Calculated properties

formula & space group & functional & result \\
\hline
orthorhombic RhIr2Zn8 & #71 & r2SCAN meta-GGA & average net Bader charge per Rh atom -0.71 e; average net Bader charge per Ir atom -1.10 e; average net Bader charge per Zn atom 0.36 e \\
tetragonal EuCdBi2 & #139 & r²SCAN+rVV10 & average net Bader charge per Eu atom 1.28 e; average net Bader charge per Cd atom 0.07 e; average net Bader charge per Bi atom -0.68 e \\
tetragonal Cu2Au6Zn & #136 & r2SCAN meta-GGA & average net Bader charge per Cu atom 0.39 e; average net Bader charge per Au atom -0.25 e; average net Bader charge per Zn atom 0.69 e \\
rhombohedral FrSeF6 & #166 & r2SCAN meta-GGA & average net Bader charge per Fr atom 0.98 e; average net Bader charge per Se atom 2.78 e; average net Bader charge per F atom -0.63 e \\
rhombohedral MnScSe3 & #148 & r2SCAN meta-GGA & average net Bader charge per Mn atom 1.21 e; average net Bader charge per Sc atom 1.78 e; average net Bader charge per Se atom -1.00 e \\
Cd2SnSiAs4 & I-4 & r²SCAN+rVV10 & average net Bader charge per Cd atom 0.56 e; average net Bader charge per Sn atom 0.84 e; average net Bader charge per Si atom 1.39 e; average net Bader charge per As atom -0.84 e \\
orthorhombic Sr5Ca2Zn2 & #64 & r2SCAN meta-GGA & average net Bader charge per Sr atom 0.92 e; average net Bader charge per Ca atom -0.75 e; average net Bader charge per Zn atom -1.54 e \\
triclinic C16H15AgN4O3S & #2 & r²SCAN+rVV10 & average net Bader charge per Ag atom 0.67 e; average net Bader charge per C atom 0.13 e; average net Bader charge per O atom -1.42 e; average net Bader charge per N atom -0.80 e; average net Bader charge per H atom 0.09 e; average net Bader charge per S atom 3.38 e \\
tetragonal Ti4Fe3Pt & #123 & r2SCAN meta-GGA & average net Bader charge per Ti atom 1.31 e; average net Bader charge per Fe atom -1.03 e; average net Bader charge per Pt atom -2.13 e \\
orthorhombic CdHf2TeO8 & #65 & r2SCAN meta-GGA & average net Bader charge per Cd atom 1.39 e; average net Bader charge per Hf atom 2.74 e; average net Bader charge per Te atom 3.51 e; average net Bader charge per O atom -1.30 e \\
monoclinic Nd2(HPO3)3·H2O & #14 & r2SCAN meta-GGA & average net Bader charge per Nd atom 2.37 e; average net Bader charge per H atom -0.10 e; average net Bader charge per P atom 3.67 e; average net Bader charge per O atom -1.53 e \\
Hf3AlN & Cmcm & r2SCAN meta-GGA & average net Bader charge per Hf atom 1.14 e; average net Bader charge per Al atom -1.42 e; average net Bader charge per N atom -2.00 e \\